DFT results

Q: What does r2SCAN+U give for CuF2 in Pbcn?
A: The average net Bader charge per Cu atom is 1.46 e and the average net Bader charge per F atom is -0.73 e.

Task: estimate the r2SCAN result for Ca6TaO8 in Fm-3m.
Answer: unscreened free-electron (Drude) plasma energy 2.09 eV, lowest-energy plasmon 1.15 eV, transparency window width above the plasmon energy 0.32 eV, absorptance averaged over the solar spectrum in the opaque limit 83 %, T_vis of a 10 nm film 98 % and interband ε2 averaged over 800–2500 nm 0.63